Computed values

[HSE06@PBE] scheelite-type CaZnF₄: calculated largest gap near EF = 7.493 eV, calculated energy separation between the highest filled and lowest empty states = 7.493 eV
[r²SCAN+SOC] W2MoSi6 (Fmmm), neutral Si vacancy (next to 1 Mo, 5 Si and 4 W), 27-atom cell: density of states N(E) averaged over approximately EF ± 0.4 eV = 0.336 states/eV per atom